Simulation summary

Compound  Symmetry  Method  Remark  Dissociative chemisorption energy of H2 with fragments on neighbouring sites at the RPBE level [eV]
In4Pt4Y(0001) surface  P6_3/mmc  RPBE  on (0001), next to Pt  0.20
ZrGeSi(021) surface  Cmcm  RPBE  on (021), next to Ge, Si and Zr  0.47
Au12Pd5Ca2(10-11) surface  R-3m  RPBE  on (10−11), next to Au and Pd  -0.26
In2ZnCu2S5(010) surface  Cm  RPBE  on (010), next to In and S  0.06
Ni2NdGe2(103) surface  I4/mmm  RPBE  on (103), next to Nd and Ni  0.36
Ruddlesden-Popper ZrBa2O4(001) surface  -  RPBE  on (001), next to Ba and O  0.10
PtZr2Si2(121) surface  Immm  RPBE  on (121), next to Pt, Si and Zr  -0.64
orthorhombic Fe3B(011) surface  -  RPBE  on (011), next to Fe  -1.12